compound & symmetry & system & functional & result \\
\hline
SrCu4Sn & F-43m & Ag substituting for Cu, 1 in 16 & HSE06 & theoretical widest gap near the Fermi level 0.311 eV; theoretical gap between filled and empty levels 0.311 eV \\
Al1 Mo2 & P-3m1 & - & HISS & density of states within about 0.4 eV of the Fermi level 0.369 states/eV per atom \\
MgGaAlO4 & Imma & - & PBEsol & lattice constant a 5.780 Å; lattice constant b 5.858 Å; lattice constant c 8.255 Å; density 4.396 g/cm³; mean distance to the nearest neighbour 1.941 Å; mean distance from Mg to its 4 nearest neighbours 1.961 Å \\
Sc6In2O & Fm-3m & neutral O vacancy, 36-atom cell, from the pure elements & SevenNet-l3i5 (machine-learned potential) & formation energy 6.70 eV \\